Computed values

Calculations on a Ga atom (bonded to 4 O; to 5 O without the defect; 2.26 Å from the defect) at an O vacancy (charge +2; the missing O was bonded to 3 Ga; nearest metals Ga at 2.2 Å, Ga at 2.3 Å, Ga at 2.3 Å, Ga at 3.4 Å and In at 3.4 Å) in amorphous In-Ga oxide (In:Ga = 1:5) with LAK on r2SCAN geometries (remark: such values missed their lab check; a learned potential made the glass) yield a quadrupole interaction constant C_Q of the ⁷¹Ga nucleus of 17.1 MHz.
With HSE06 on r2SCAN geometries, we obtain for a Ga atom (bonded to 5 O at 1.88 to 2.02 Å) in Ga2O3 (amorphous) (non-defective cell, melt-quench realization 5) (remark: such values missed their lab check; a learned potential made the glass) a quadrupole interaction constant C_Q of the ⁷¹Ga nucleus of 10.2 MHz.
With HSE06 on r2SCAN geometries, we obtain for a Ga atom (bonded to 4 O; 3.28 Å from the defect) at interstitial H (charge -1; as H on metal; nearest metals Zn at 1.7 Å, Ga at 1.7 Å, Zn at 2.8 Å, Ga at 3.1 Å and Ga at 3.1 Å) in amorphous ternary oxide containing gallium and zinc in a mole ratio of 5 to 1 (remark: such values missed their lab check; a learned potential made the glass; usually not the lowest form at this charge) a quadrupole interaction constant C_Q of the ⁷¹Ga nucleus of 7.5 MHz.
With r²SCAN, we obtain for a Ga atom (bonded to 4 O at 1.83 to 1.88 Å) (the 2nd highest in coupling of 5 such) in amorphous oxide with a metal composition of In:Ga:Zn = 2:3:1 (non-defective cell, melt-quench realization 3) (remark: such values missed their lab check; a learned potential made the glass) a quadrupole interaction constant C_Q of the ⁷¹Ga nucleus of 14.4 MHz and a quadrupole asymmetry parameter η of 0.15.
Calculations on a Ga atom (bonded to 5 O; 3.96 Å from the defect) at an O vacancy with one H 4.0 Å away (charge -1; as H on metal; the missing O was bonded to 1 In, 1 Ga and 1 Zn; the metals nearest to the vacant site are Ga at 1.4 Å, In at 1.7 Å, Zn at 2.2 Å, Zn at 3.3 Å and In at 3.5 Å) in InGaZnO4 (amorphous) with HSE06 on r2SCAN geometries (remark: such values missed their lab check; a learned potential made the glass; metals trap two of the electrons, and in HSE06 such forms are almost never as stable as charge +1) yield a quadrupole interaction constant C_Q of the ⁷¹Ga nucleus of -10.2 MHz.
With HSE06 on r2SCAN geometries, we obtain for a Ga atom (bonded to 6 O at 1.90 to 2.21 Å) in amorphous In-Ga oxide (In:Ga = 2:1) (defect-free, quenched sample 6) (remark: such values missed their lab check; a learned potential made the glass) a quadrupole interaction constant C_Q of the ⁷¹Ga nucleus of 16.9 MHz.
Calculations on a Ga atom (bonded to 4 O; 3.68 Å from the defect) at an O vacancy (charge 0; the missing O was bonded to 2 Ga and 1 Zn; nearest metals Ga at 1.5 Å, Ga at 1.6 Å, Zn at 2.4 Å, Zn at 3.1 Å and Ga at 3.2 Å) in amorphous Ga-Zn oxide (Ga:Zn = 2:1) with HSE06 on r2SCAN geometries (remark: such values missed their lab check; a learned potential made the glass) yield a quadrupole interaction constant C_Q of the ⁷¹Ga nucleus of -15.7 MHz.
Calculations on a Ga atom (bonded to 4 O; 3.22 Å from the defect) at an O vacancy holding one H (charge +1; as H on metal; the missing O was bonded to 1 In and 2 Ga; nearest metals Ga at 1.7 Å, In at 2.0 Å, Ga at 2.6 Å, Ga at 3.3 Å and In at 3.4 Å) in amorphous ternary oxide containing indium and gallium in a mole ratio of 1 to 2 with HSE06 on r2SCAN geometries (remark: such values missed their lab check; a learned potential made the glass) yield a quadrupole interaction constant C_Q of the ⁷¹Ga nucleus of 11.6 MHz.